Computed values

A15 V₃Ge in #223, dilute B substitutional on Ge (B_Ge); DFT (r2SCAN) (remark: with a chemical potential of -1.46 eV for the replaced atom); enthalpy of dissolution of the solute from its elemental form: -0.17 eV
rhombohedral Ni₃Se₂(011̄2) surface, a half-occupied layer of Ni termination above Ni and Se; DFT (r2SCAN); average surface formation energy: 0.60 J/m2; isotropic part of the mean tensile surface stress: 0.5 N/m